When the (100) facet of cupric oxide (I4/m) (slab thickness = 10.3 Å) is calculated with DFT (r2SCAN), the work function is 4.74 eV. When CuO (C2/c) is measured, the work function is 5.34 eV (photoelectric threshold of semiconductor, surface possibly not fully clean).

When the (11-20) facet of Ti2TaNbC3 (R3m) (slab thickness = 4.6 Å) is calculated with BLYP, the work function is 2.98 eV.

When V_{Zr}^{×} (site 3 of 3) in Hf2Zr5C7 (R-3m) (42-atom simulation cell) is calculated with OFR2, the density of states within about 0.4 eV of the Fermi level is 0.277 states/eV per atom.

When SnW3Se8 (P-3m1) is calculated with hybrid DFT (HSE06), the computed band gap is 0.00 eV.